First-principles data

Task: estimate the r²SCAN+rVV10 result for a free-standing (111) film of 5 cation layers cut from non-polar orthorhombic (Pbcn) HfO2 (indexed on a 4.9 × 5.7 × 5.2 Å cell, at -1.5% biaxial strain, bare) (remark: not checked against measurements; it may have no barrier to the lower form; only metastable).
Answer: magnitude of the in-plane cation off-centering relative to the anions at the slab center 0.084 Å and size of the out-of-plane polar shift between the cation and anion sublattices in the middle of the film 0.000 Å